Calculations on a palladium-on-aluminum substitution (Pd(Al)) in MgAl2O4 (magnesium aluminium oxide) (space group Cmcm, orthorhombic) (1-in-12 replacement) with r²SCAN+D3(BJ) yield a net magnetic moment of the simulation cell (spin only) of 1 μB and a maximum site-projected spin moment of 0.600 μB.

With r²SCAN+SOC, we obtain for the Pd7CuP2 (100) surface (space group I4/mmm, tetragonal) (film 3.9 angstroms in thickness) (remark: doubtful) an electronic DOS in a window of about ±0.2 eV centered on the Fermi energy of 0.325 states/eV per atom.

Calculations on a chlorine-on-selenium substitution (Cl(Se)) (next to 1 Be) in MgBeSe2 (space group Cm, monoclinic) (1-in-24 replacement) with r²SCAN+D3(BJ)-ATM yield a computed widest band gap in the vicinity of the Fermi level of 1.944 eV and a computed gap between the highest occupied and lowest unoccupied levels of 1.080 eV.

With MACE-MPA-0 (machine-learned potential), we obtain for the SrSbAsO6 (11-20) surface (space group P312, trigonal) (film 7.7 angstroms in thickness) a surface energy γ of 0.99 J/m2.

With DFT (r2SCAN), we obtain for Ca2PtO4 (space group Pbam, orthorhombic) a volume per atom of 12.7 Å3/atom.

With hybrid DFT (HSE06), we obtain for ordered Nb3Se0.25S0.75 (space group Fm-3, cubic) a computed VBM–CBM gap of 0.00 eV.

Calculations on ordered Hf0.5Ti1.5P (space group I4mm, tetragonal) with DFT-PBEsol yield a computed VBM–CBM gap of 0.00 eV.

Calculations on SrAl2Te4 (space group Cccm) with DFT-PBEsol yield a computed widest band gap in the vicinity of the Fermi level of 1.409 eV and a computed gap between the highest occupied and lowest unoccupied levels of 1.409 eV.